{"compound": "monoclinic O8Ta2W", "space_group": "Cm, no. 8", "system": "biaxially strained by +0.75% in the (001) plane", "method": "PBEsol", "lowest q = 0 optical phonon frequency ν_opt (minus sign if imaginary) [1/cm]": -201.9}
{"compound": "cubic AgCuMgZr", "space_group": "F-43m, no. 216", "method": "PBEsol", "lowest q = 0 optical phonon frequency ν_opt (minus sign if imaginary) [1/cm]": 104.6, "electron-phonon interaction constant lambda": 0.279, "electron mean free path at room temperature [nm]": 8.408}
{"compound": "tetragonal Al2SSe2", "space_group": "I4_1md, no. 109", "method": "PET-OMat-S (machine-learned potential)", "lowest q = 0 optical phonon frequency ν_opt (minus sign if imaginary) [1/cm]": 71.98, "average κL at room temperature [W/(m K)]": 3.406, "lattice thermal conductivity κ⊥ (normal to c) at room temperature [W/(m K)]": 3.560, "lattice thermal conductivity in the c direction at room temperature [W/(m K)]": 3.099, "Tr(κL)/3 at room temperature with zero isotopic mass variance [W/(m K)]": 3.454}
{"compound": "hexagonal InPdZr", "space_group": "P6_3/mmc, no. 194", "method": "r2SCAN", "lowest q = 0 optical phonon frequency ν_opt (minus sign if imaginary) [1/cm]": 67.78}
{"compound": "trigonal Ga3Ge2O14Pb3Sb", "space_group": "P321, no. 150", "method": "HSE06", "lowest q = 0 optical phonon frequency ν_opt (minus sign if imaginary) [1/cm]": -36.84}
{"compound": "tetragonal Ni2PdW", "space_group": "I-4m2, no. 119", "method": "r2SCAN", "lowest q = 0 optical phonon frequency ν_opt (minus sign if imaginary) [1/cm]": 150.3}
{"compound": "SrCa2P2", "space_group": "P-3m1", "method": "PBEsol", "lowest q = 0 optical phonon frequency ν_opt (minus sign if imaginary) [1/cm]": 109.1, "average ε∞": 6.937, "orientationally averaged refractive index in the long-wavelength limit": 2.634}
{"compound": "hexagonal B2Ti", "system": "biaxially strained by +2.4% in the (10-10) plane", "method": "HSE06", "lowest q = 0 optical phonon frequency ν_opt (minus sign if imaginary) [1/cm]": 490.1}
{"compound": "VPt3", "space_group": "Pm-3m", "method": "PET-OMat-S (machine-learned potential)", "lowest q = 0 optical phonon frequency ν_opt (minus sign if imaginary) [1/cm]": 104.5}
{"compound": "monoclinic Ni5V", "space_group": "C2/m, no. 12", "method": "PET-OMat-S (machine-learned potential)", "lowest q = 0 optical phonon frequency ν_opt (minus sign if imaginary) [1/cm]": 172.2}
{"compound": "NiAgIn4", "space_group": "P4/mmm", "system": "at 1.5 GPa", "method": "PET-OMat-S (machine-learned potential)", "lowest q = 0 optical phonon frequency ν_opt (minus sign if imaginary) [1/cm]": 74.86}
{"compound": "ZrV2S4Se2", "space_group": "P-3m1", "system": "-2.25% biaxial strain in the (0001) plane", "method": "r2SCAN+rVV10", "lowest q = 0 optical phonon frequency ν_opt (minus sign if imaginary) [1/cm]": 27.59}
{"compound": "orthorhombic AgNi2PdSn2", "space_group": "Cmmm, no. 65", "method": "HSE06", "lowest q = 0 optical phonon frequency ν_opt (minus sign if imaginary) [1/cm]": 22.21}
{"compound": "rhombohedral In2Te", "space_group": "R-3m, no. 166", "method": "PBEsol", "lowest q = 0 optical phonon frequency ν_opt (minus sign if imaginary) [1/cm]": 46.84}
{"compound": "tetragonal CaIrSn", "space_group": "P4/nmm, no. 129", "method": "HSE06", "lowest q = 0 optical phonon frequency ν_opt (minus sign if imaginary) [1/cm]": 92.39}
{"compound": "orthorhombic BNTi2", "space_group": "Cmcm, no. 63", "system": "+0.75% [100]/[010] shear strain", "method": "r2SCAN", "lowest q = 0 optical phonon frequency ν_opt (minus sign if imaginary) [1/cm]": 181.2}